Calculated properties

| Compound | Space group | System | measured | Functional | Remark | Result |
|---|---|---|---|---|---|---|
| ZrS | - | (110) film, slab thickness of about 8 Å | - | PBEsol | - | work function 3.16 eV |
| Cd₄S₃Se | P3m1 | neutral Se-on-S antisite (SeS) (site 1 of 3), periodic cell with 32 atoms | - | PBE | - | calculated largest gap near E_F 0.808 eV; calculated occupied-unoccupied gap 0.808 eV |
| Li₄NaAg₃S₄ | P-43m | - | - | PBE | - | average electron effective mass 0.20 m_0 |
| beta-quartz SiO₂ | - | - | - | PBEsol | doubtful | hole conductivity effective mass (directional harmonic mean) 2.971 m_0 |
| Tl3NS3 | R3m | - | - | r²SCAN | - | hole conductivity effective mass (directional harmonic mean) 0.734 m_0 |
| Li15Si4 | I-43d | neutral Si vacancy, 38-atom cell, Li-rich | - | PET-OMat-S (machine-learned potential) | - | formation enthalpy 0.08 eV |
| PdAu | R-3m | Hg replacing Au (HgAu), substitution level 1/16 | - | LDA | - | lattice parameter a 2.813 Å; c 13.54 Å; average bond length at the dopant site (12 nearest neighbors) 2.811 Å; relative change in volume per atom 0.460 % |
| monoclinic Sc₂O₃ | - | neutral Sc vacancy (VSc) (site 1 of 3), 30-atom simulation cell, O-rich chemical potentials | - | PBE | - | formation enthalpy 3.95 eV |
| MnFeNi₂ | P4/mmm | (110) facet, slab thickness = 3.7 Å | - | PBE | - | average distance from each atom to its closest neighbor 2.439 Å; vertical distance between the film's topmost and bottommost nuclei 2.113 Å; minimum atomic pair distance r_min 2.406 Å |
| zinc blende CuCl | - | Se replacing Cl (SeCl), substitution level 1/16 | - | MACE-MPA-0 (machine-learned potential) | - | substitutional energy 0.52 eV |
| WSe₂ | - | neutral W vacancy (VW) in a sheet, periodic cell with 36 atoms | - | PBEsol | doubtful: the moment doesn't fit the electron count, so bands are partly filled on this k-mesh | net spin magnetisation per cell 1.5 Bohr magnetons; highest spin moment of any atom 0.066 Bohr magnetons |
| CrSi₂ | I4/mmm | (110) facet, slab thickness = 10.8 Å | CrSi2 (C40, P6222): work function = 3.9 eV | PBEsol | doubtful | work function 4.31 eV |